DFT results

- HF on GaN(0001) terminated by a 3:1 mix of OH and H2O on the top Ga atoms, molecular adsorption, coverage 0.95 nm⁻²: HSE06-D3//r2SCAN+rVV10 (remark: not checked against measurements; the slab has an unscreened polarization field; the surface is metastable, as it has a lower form) adsorption energy, defined as E(adsorbate/surface) − E(surface) − E(free adsorbate) -0.90 eV
- indium gallium zinc oxide (InGaZnO4) (space group P2/m), S incorporated on the O sublattice (S_{O}), Ga and Zn ordered in rows, charge +1, spin 1/2, on the O site with 2 Ga and 2 Zn at a mean 2.03 Å, about Cs symmetry, nucleus: Zn with 4 O at 1.91 to 2.02 Å and 1 S at 2.46 Å, 2.46 Å from the atom with the most spin: DFT-HSE06 (remark: this charge is never the stable one; the isotropic part lacks core polarization) isotropic hyperfine coupling constant of ⁶⁷Zn -32.6 MHz, ⁶⁷Zn anisotropic hyperfine constant b (A∥ = a + 2b) 5.66 MHz
- gas-phase reaction SiCl3OC(CH3)(CHC(CH3)(O)) → SiCl3OC(CH3)(CHC(CH2)(O)) + H: ωB97M(2)//PBE0-D3(BJ) (remark: not checked against measurements) enthalpy change for the reaction at 298 K 389.4 kJ mol⁻¹
- bare Ru(0001), reaction [C5H7O2]* + Ru(tmm)(CO)3 → [C5H7O2]Ru(tmm)(CO)2* + CO (Ru(tmm)(CO)3 = tricarbonyl(trimethylenemethane)ruthenium) at a full inhibitor layer of acetylacetone (enol) (bound by Hacac → C5H7O2* + ½ H2; 2.5 per nm²), 1.57 nm² cell, gas at 10 Pa: transition-state theory on rev-vdW-DF2//r2SCAN+rVV10 (remark: not checked against measurements; with estimated vibrations) base-10 logarithm of the unimolecular rate constant from the adsorbed state in s⁻¹ at 250 °C -2.6
- gas-phase dissociative electron attachment e⁻ + ZrEtCl3 → ZrCl3⁻ + C2H5: PBE0-D3(BJ)//ωB97X-D3(BJ) (remark: not checked against measurements; a ground state's spin is unsure) thermodynamic threshold energy at 0 K 1.46 eV
- one Cl atom replacing one O atom in amorphous In-Ga-Zn oxide (In:Ga:Zn atomic ratio 5:1:6), O site with nearest neighbors before doping at 1.94, 1.97, 2.03 Å (Zn) and 2.10 Å (In), EC − EF = 0, energies referred to ½Cl2 and ½O2: DFT-r2SCAN (remark: a learned potential made the glass; not checked against measurements; one site in one model) formation energy of the defect in the +1 charge state 1.07 eV
- Si–Ge oxidation by HO2⁻(aq) in SiGe modeled as the SiH3-GeH3 cluster, 3 additional explicit water molecules, 1 M etchant, stepwise oxidation: LC-ωPBE-D3(BJ)/SMD//B3LYP-D4 (remark: this method missed its lab check; ωB97M-V's barriers for Ge and SiGe are far above those from measured etch rates) effective activation Gibbs energy at 25 °C (maximum rise above the lowest preceding minimum, reactants included) 72.3 kJ mol⁻¹, base-10 logarithm of the per-bond Eyring rate in s⁻¹ at 25 °C and an etchant concentration of 1 mol L⁻¹ 0.1
- O-deficient site (V_O) with 2 F added, close to the a-Al2O3/a-InGaZnO4 interface, distance from interface 2 into the amorphous InGaZnO4: 1.6 Å: DFT-r2SCAN (remark: one site in one model; shallow levels aren't counted) charge state stable throughout the band gap of amorphous InGaZnO4 0.00 e
- the product complex of the gas-phase reaction RuO4 + Si(NH2)3 → RuO3 + Si(O)(NH2)3, doublet; second reactant: a molecular model of a K centre, which is a threefold Si with an unpaired electron; surface modeled: silicon nitride: r2SCAN-D4//ωB97X-D3(BJ) (remark: not checked against measurements) 298 K enthalpy referenced to the isolated reactants -340.5 kJ mol⁻¹
- gas-phase dissociative electron attachment e⁻ + Ir(MeCp)2 → Ir(MeCp)⁻ + MeCp: B2GP-PLYP-D3(BJ)//ωB97X-D3(BJ) (remark: not checked against measurements) thermodynamic threshold energy at 0 K 3.87 eV
- ZrNiH (space group Cmcm), r²SCAN meta-GGA geometry, axes labelled b, c, a from longest to shortest: LAK + Boltzmann transport with a constant mean free path (remark: the same calculation in r2SCAN missed its lab check; so anisotropic that a polycrystal's value can lie far from the mean) low-field Hall coefficient R0 for H ∥ a at T = 295 K -0.342 ×10⁻¹⁰ m³/C, ordinary low-field Hall coefficient RH for B ∥ b at 295 K (negative for electrons) 0.355 ×10⁻¹⁰ m³/C, ordinary weak-field Hall coefficient at 295 K with the field along the c axis (negative for electron-like carriers) 1.56 ×10⁻¹⁰ m³/C, 295 K ordinary Hall coeff. (low field, avg. over directions, − for electrons, + for holes) 0.526 ×10⁻¹⁰ m³/C
- Si3Ge (P-4m2) with Sb on 12.5% of the Ge sites (1.5×10²¹ cm⁻³), ordered alloy, periodic array of neutral dopants, at the undoped r2SCAN lattice, no spin-orbit coupling: HSE06 on r2SCAN geometries (remark: this method missed its lab check) calculated change in the gap between the host-like VBM and CBM on doping -0.190 eV